DFT results

Task: estimate the WC result for the (10-10) surface of Nb2CoAl3 (space group P63/mmc) (8.9 Å film) (remark: doubtful: it includes the strain energy of another functional's geometry).
Answer: specific surface energy 2.23 J/m²

Task: estimate the HSE result for a (110)-oriented surface of Sr2PdAg (space group Fm-3m) (10.6 Å film) (remark: doubtful: it includes the strain energy of another functional's geometry).
Answer: specific surface energy 0.48 J/m²